DFT results

HSE06//r2SCAN+rVV10 gives the removal of one surface atom as TiCl4(g) on initially clean rutile TiO2(110) with 5.2 O atoms per nm² each replaced by 2 Cl atoms (1.15 nm² cell) (remark: not checked against measurements; a rebuilt layer, which a real surface needn't reach; an upper bound; sensitive to the slab's thickness) a ΔE_rem (minimum over sites found, any ligands supplied by the surface) of 1.47 eV.

transition-state theory on HSE06-D3(BJ)//r2SCAN+rVV10 gives bis(ethylcyclopentadienyl)ruthenium adsorbed on a full inhibitor layer of trimethoxy(propyl)silane (bound by Si(nPr)(OMe)3 + H* → SiC5H13O2* + CH4O; 2.5 per nm²), less one molecule per cell, on amorphous HfO2 with 6.7 OH per nm² (1.19 nm² cell, gas at 10 Pa) (remark: not checked against measurements; one patch of a glass that a learned potential made; with estimated vibrations) a base-10 logarithm of the equilibrium fractional coverage of the intact adsorbate at 250 °C, without reactions of -4.4.

RPBE//rev-vdW-DF2 predicts that the loss of one O atom from adsorbed MoO2Br to the Mo(321) surface, leaving MoOBr* and O* (remark: no saddle was found on the path) has an energy barrier of the proposed pathway from the adsorbed reactant of 0.54 eV.

r2SCAN meta-GGA gives an O atom (bonded to 3 In and 1 Ga; 2.80 Å from the defect) at interstitial H (charge -1; as H on metal; nearest metals Zn at 1.7 Å, In at 1.9 Å, In at 3.0 Å, In at 3.3 Å and Ga at 3.4 Å) in amorphous In-Ga-Zn-O (In:Ga:Zn = 3:1:1) (remark: not checked against measurements; a learned potential made the glass; usually not the lowest form at this charge; without the cell's charged background, about 0.2 eV higher per unit of positive charge; with the core hole its sign may differ) an O 1s BE shift (initial state only) vs. mean O BE of the defect-free film of 1.04 eV and an O 1s binding energy shift in the initial-state approximation, relative to the same atom without the defect of 0.27 eV.

TASK predicts that interstitial H atom in the vicinity of the a-HfO2/a-InGaZn4O7 interface (6.4 Å into the amorphous InGaZn4O7 from interface 2, bonded to 1 O at charge +1, bonded to 1 Ga at charge -1) (remark: one site in one model; one charge is only metastable; the same calculation in HSE06 missed its lab check) has a thermodynamic charge-state transition energy (+1/0) measured from the valence band top of amorphous InGaZn4O7 of 4.89 eV.

HSE06//r2SCAN+rVV10 predicts that germanium (100) surface, initially bare with p(2×2) buckled dimers, with 1.6 × 10¹⁴ F atoms/cm² adsorbed (1.28 nm² cell) (remark: r2SCAN+rVV10 missed its lab check on level shifts) has a vacuum level shift relative to the unmodified surface, referenced to the electrostatic potential deep in the slab of 0.61 eV.

r2SCAN meta-GGA gives LuCuAs2 in P4/nmm (r2SCAN structure) a ρ₀λ product along a (constant mean free path approximation) of 13.6 ×10⁻¹⁶ Ω m², a (ρ₀λ)_c, constant mean free path of 232 ×10⁻¹⁶ Ω m² and a product of bulk resistivity and electron mean free path ρ_0λ (constant λ, conductivity averaged over directions) of 19.8 ×10⁻¹⁶ Ω m².

ωB97X-D3(BJ) gives gaseous RuCl2(CO)4 (name: tetracarbonyldichlororuthenium) a largest C–Ru–Cl bond angle of 177 ° and a ∠Cl–Ru–Cl of 91 °.